Computed values

## Y4ScS5 (I4/mmm), neutral S vacancy (next to 6 Y), 50-atom cell, from the pure elements
PBEsol results
defect formation energy: 4.12 eV

## Pt4S3Te5 (P3m1), neutral Pt vacancy (V(Pt)) (site 4 of 4), supercell size: 36 atoms, reference: pure elements
r²SCAN+rVV10 results
defect formation energy: 3.12 eV

## Ti3Ir2Si3 (Cmcm), neutral Ti-on-Si antisite (next to 2 Ir and 7 Ti), 48-atom cell, from the pure elements
r²SCAN+SOC results
remark: doubtful: it includes the strain energy of another functional's geometry
defect formation energy: 2.03 eV

## Al8As7Sb (Cm), neutral interstitial O (O(i)), supercell size: 48 atoms, reference: pure elements
LDA results
remark: doubtful: it includes the strain energy of another functional's geometry
defect formation energy: -1.99 eV

## WAl5 (P-1), neutral W vacancy (V(W)), in the tungsten-rich limit, using a cell of 36 atoms
PET-OMAD-S (machine-learned potential) results
defect formation energy: 2.45 eV

## LaZr8 (I4/mmm), neutral Zr vacancy (next to 1 La and 11 Zr), 27-atom cell, Zr-rich
PBEsol results
defect formation energy: 1.42 eV

## ScHf3Pt12 (P4/mmm), neutral Hf on the Pt site (Hf(Pt)) (site 1 of 5), supercell size: 32 atoms, reference: pure elements
PET-OMat-S (machine-learned potential) results
defect formation energy: 0.88 eV

## Ni6InSn (P-6m2), neutral In on the Ni site (In(Ni)) (site 1 of 2), supercell size: 24 atoms, reference: pure elements
HSE06 results
remark: doubtful: it includes the strain energy of another functional's geometry
defect formation energy: 0.43 eV

## Ba2SrPbSe4 (P2/m), neutral Pb on the Se site (Pb(Se)) (next to 3 Ba, 2 Pb and 1 Sr), supercell size: 32 atoms, reference: pure elements
N12 results
remark: doubtful: it includes the strain energy of another functional's geometry
defect formation energy: 4.33 eV

## Ba4SrIn6 (P-6m2), neutral In vacancy (5-fold site), 33-atom cell, from the pure elements
PBEsol results
defect formation energy: 1.04 eV

## Sc4InAl2N7 (Cm), neutral Sc vacancy (site 2 of 4), 42-atom cell, from the pure elements
r²SCAN+rVV10 results
defect formation energy: 9.73 eV

## Al2CO (I-42d), neutral interstitial He (He(i)), supercell size: 32 atoms, reference: pure elements
SevenNet-0 (machine-learned potential) results
defect formation energy: 0.20 eV

## In2Al3P5 (Cm), neutral P vacancy (V(P)) (site 3 of 5), supercell size: 30 atoms, reference: pure elements
PBEsol+D3 results
remark: doubtful: it includes the strain energy of another functional's geometry
defect formation energy: 2.71 eV

## Zr3Ir2NiZn2Ga (Cm), neutral Ga on the Ir site (Ga(Ir)), supercell size: 27 atoms, reference: pure elements
r2SCAN results
defect formation energy: 0.79 eV

## In7AlSb8 (Amm2), neutral interstitial In (In(i)), supercell size: 32 atoms, reference: pure elements
HSE06 results
remark: doubtful: it includes the strain energy of another functional's geometry
defect formation energy: 2.15 eV

## ZnGa2SnO6 (P-3m1), neutral Sn on the Ga site (Sn(Ga)), supercell size: 40 atoms, reference: pure elements
PBEsol results
remark: doubtful
defect formation energy: 1.75 eV